Computed values

KBiGa2I6 [R3]; r2SCAN+rVV10; VBM-referenced center of mass of the occupied Ga 4s partial DOS: -4.01 eV; Ga 4p orbital occupancy per atom: 1.2; I 5p orbital occupancy per atom: 5.3; VBM-referenced center of mass of the occupied I 5p partial DOS: -2.60 eV
barium lanthanum copper telluride BaLaCuTe$_3$ [P2$_1$/m, No. 11]; r2SCAN+rVV10; VBM-referenced center of mass of the occupied Cu 3d partial DOS: -1.96 eV; Te 5s orbital occupancy per atom: 1.7; VBM-referenced center of mass of the occupied Te 5s partial DOS: -10.67 eV; Te 5p orbital occupancy per atom: 4.9; VBM-referenced center of mass of the occupied Te 5p partial DOS: -2.32 eV
cesium thallium silver chloride Cs$_2$TlAg$_3$Cl$_6$ [P4/mmm, No. 123]; r2SCAN+rVV10; VBM-referenced center of mass of the occupied Ag 4d partial DOS: -3.59 eV; Cl 3p orbital occupancy per atom: 5.6; VBM-referenced center of mass of the occupied Cl 3p partial DOS: -3.52 eV
lithium mercury gallium iodide Li$_2$HgGa$_2$I$_6$ [P$\bar{1}$, No. 2]; r2SCAN+rVV10; VBM-referenced center of mass of the occupied I 5p partial DOS: -1.81 eV